Calculated properties

compound  functional  remark  relative energy of the substitutional Zr–vacancy pair on Rh sites, referenced to the most stable Zr state there [eV]
Zr migration along the Σ5 (310)[001] symmetric tilt grain boundary in fcc Rh  RPBE  the same calculation in r2SCAN missed its lab check; may depend on the cell's width  1.13